HSE06 predicts that the oxygen monovacancy in the near-interface region of nitrogen-incorporated SiO<sub>2</sub> on the 4H-SiC polar faces (nitrided SiO<sub>2</sub>/4H-SiC(0001) interface 1 (Si face), 4.6 Å into the a-SiO<sub>2</sub>, site coordinated by 2 Si) (remark: one site in one model) has a net spin moment (charge state +1) of 1 μB, a shortest distance across the vacancy, Si-Si (charge state +1) of 4.33 Å and a largest Hirshfeld spin of one atom, on Si (charge state +1) of 0.66 μB.
HSE06 gives an O vacancy with extra NH, near the a-SiO<sub>2</sub>/a-InGaZnO<sub>4</sub> interface (1.2 angstroms inside the InGaZnO<sub>4</sub> (amorphous) from interface 2) (remark: one site in one model) a net spin moment (charge state 0) of 0.00 μB.